Calculated properties

r2SCAN+rVV10 predicts that the reaction Ru(cymene)(chd·H)* + H2 → RuH(cymene)* + chd·H2 on amorphous SiO2 with 4.1 OH per nm², carrying the product of O-H* + Ru(cymene)(chd) → O-Ru(cymene)(chd·H)* (1.45 nm² cell) (remark: not checked against measurements; a structure isn't fully relaxed; one patch of a glass that a learned potential made; the precursor's own reaction is doubtful; the slab has a lower form) has an energy change of reaction from isolated reactants to adsorbed products of 0.91 eV, a ΔE$_{rxn}$ (separated reactants → separated products) of 0.99 eV and an E$_{des}$ of the gaseous product of 0.08 eV.

transition-state theory on rev-vdW-DF2//r2SCAN+rVV10 predicts that the reaction acetone → C3H5O* + H* (as an enolate) on amorphous HfO$_{2}$ with 6.7 OH per 100 Å² of surface (1.19 nm² cell, gas at 10 Pa) (remark: this method missed its lab check on sticking probabilities; a by-product's leaving isn't counted; one patch of a glass that a learned potential made; the product can fall back, so it assumes a further step that takes 1 s; with estimated vibrations) has a log10 of net reaction events per site per second at 150 °C, disregarding competing reactions of -11.5, a log10 of net reaction events per site per second at 250 °C, disregarding competing reactions of -12.2, a log10 of net reaction events per site per second at 350 °C, disregarding competing reactions of -12.7 and a log10 of net reaction events per site per second at 450 °C, disregarding competing reactions of -13.1.

transition-state theory on optB88-vdW//r2SCAN+rVV10 predicts that Mo(CO)6 adsorbed on a full inhibitor layer of acetic acid (bound by AcOH → C2H3O2* + ½ H2; 5.6 per nm²), less one molecule per cell, on pristine (100) surface of TiN (1.78 nm² cell, gas at 10 Pa) (remark: not checked against measurements; with estimated vibrations) has a log10 of the equilibrium fractional coverage of the molecular (non-dissociated) precursor state at 250 °C, ignoring its reactions of -5.6.

transition-state theory on rev-vdW-DF2//r2SCAN+rVV10 gives the reaction Hf(NMe2)4 → C8H23HfN4* + H* (by C-H scission; Hf(NMe2)4 = tetrakis(dimethylamido)hafnium) at a full inhibitor layer of pinacolborane (bound by HBpin → BC6H12O2* + ½ H2; 2.7 per nm²), less one molecule per cell, on clean W(110) (1.48 nm² cell, gas at 10 Pa) (remark: not checked against measurements; with estimated vibrations) an Arrhenius activation energy of the surface reaction starting from the adsorbed state at 250 °C of 0.53 eV, a log10 of the rate constant from the adsorbed state in s⁻¹ at 250 °C of 3.4 and a decadic logarithm of the reaction probability per incident molecule at 250 °C of -7.1.

r2SCAN+rVV10 predicts that H2O adsorbed on a full inhibitor layer of octylphosphonic acid (bound by OctPO3H2 → PC8H18O3* + ½ H2; 5.7 per nm²) on bare Ru(0001) (1.57 nm² cell) (remark: includes a rearrangement of the surface) has a change in the surface-normal dipole moment per cell on adsorption, positive if its positive end is on the vacuum side of -0.13 e Å, a work function change ΔΦ on adsorption of 0.15 eV, a ZPE correction to the adsorption energy of 0.12 eV and an adsorption entropy ΔS$_{ads}$ at 250 °C and 1 bar, harmonic approximation of -162 J/(mol K).

transition-state theory on r2SCAN+rVV10 predicts that the reaction HfCp(NMe2)3 → C11H22HfN3* + H* (by C-H scission; HfCp(NMe2)3 = (cyclopentadienyl)tris(dimethylamido)hafnium) at a full inhibitor layer of butanoic acid (bound by nPrCOOH → C4H7O2* + ½ H2; 6.1 per nm²) on clean Cu(111) (1.48 nm² cell, gas at 10 Pa) (remark: not checked against measurements; a surface atom is drawn up, over an unknown barrier; from a constrained structure, not a true saddle; the final products' energy is unknown; the inhibitors move aside, over an unknown barrier; with estimated vibrations) has a log10 of net reaction events per site per second at 150 °C, disregarding competing reactions of -40.7, a log10 of net reaction events per site per second at 250 °C, disregarding competing reactions of -33.5 and a log10 of net reaction events per site per second at 350 °C, disregarding competing reactions of -28.5.